DFT results

Within r2SCAN, Y2CoCu3Ga4 in P-4m2 is found to have a bulk modulus of 104 GPa.
Sc3HfAu4 in R-3m was studied in r2SCAN, where its bulk modulus equals 118 GPa.
Ba6CuAg in P-31c was studied in r2SCAN, where its bulk modulus equals 11 GPa.
Within r2SCAN, Ca2Ir2Ga3 in C2/m is found to have a bulk modulus of 87 GPa.
Within r2SCAN, SrSc2Ga4 in Immm is found to have a bulk modulus of 64 GPa.
C8H24Cl2CuN4O8 in P-1 was studied in r2SCAN+rVV10, where its bulk modulus equals 16 GPa.
SrCuScTe3 in P21/m was studied in r2SCAN+rVV10, where its bulk modulus equals 44 GPa.
Within r2SCAN, LaIr6Sn4 in P-6m2 is found to have a bulk modulus of 188 GPa.
Ba6NiPdAu2 in R3 was studied in r2SCAN, where its bulk modulus equals 21 GPa.
Co4Al5Si in C2/m was studied in r2SCAN, where its bulk modulus equals 162 GPa.
Within r2SCAN, ordered TiGe0.25Si1.75 in P-1 is found to have a bulk modulus of 132 GPa.
In2Se5 in Cc was studied in r2SCAN+rVV10, where its bulk modulus equals 21 GPa.